First-principles data

| formula | case | functional | result |
|---|---|---|---|
| aqueous-phase [Hg(NO₃)(OH)(H₂O)₂] | distorted seesaw, singlet, ligand bound by 1 O; ligand, in any protonation state: nitrate | ωB97M-V/SMD//B3LYP-D4 with no outer waters | E(HOMO) -10.611 eV; LUMO energy (may be a diffuse state) 0.131 eV; continuum solvation energy -121.6 kJ/mol; electric dipole moment (μ) 11.79 D |
| aqueous-phase [Sn(C₂H₄NO₂)(OH)(H₂O)] | distorted seesaw, singlet, ligand bound by 1 amine N and 1 carboxyl O; ligand, in any protonation state: glycinate | ωB97M-V/SMD//B3LYP-D4 with no outer waters | E(HOMO) -9.016 eV; LUMO energy (may be a diffuse state) 0.755 eV; continuum solvation energy -154.2 kJ/mol; electric dipole moment (μ) 15.64 D |
| aqueous-phase [ReO₃(C₄H₅O₆)(H₂O)] | distorted octahedral, singlet, ligand bound by 1 alcohol O and 1 carboxyl O, protonated at alcohol O and carboxyl O ×2; ligand, in any protonation state: L-tartrate | ωB97M-V/SMD//B3LYP-D4 with no outer waters | E(HOMO) -10.582 eV; LUMO energy (may be a diffuse state) -0.485 eV; continuum solvation energy -158.2 kJ/mol; electric dipole moment (μ) 12.84 D |
| aqueous [MoO₃(HPO₄)]²⁻ ion | tetrahedral, singlet, ligand bound by 1 phosphoryl O, protonated at phosphoryl O; ligand, in any protonation state: phosphate | ωB97M-V/SMD//B3LYP-D4 with no outer waters | E(HOMO) -9.988 eV; LUMO energy (may be a diffuse state) 0.868 eV; continuum solvation energy -819.3 kJ/mol; dipole moment relative to the centre of mass 6.93 D |